First-principles data

With AK13, we obtain for SrPb₃Ti₄O₁₂ (Amm2) a calculated widest gap near the Fermi level of 2.487 eV and a calculated gap between filled and empty levels of 2.487 eV.

Calculations on neutral Pd on the Ga site (Pd_Ga) in MgPd₂Ga (P6₃/mmc) (32-atom supercell) with TM yield a density of states within about 0.4 eV of the Fermi level of 0.404 states/eV per atom.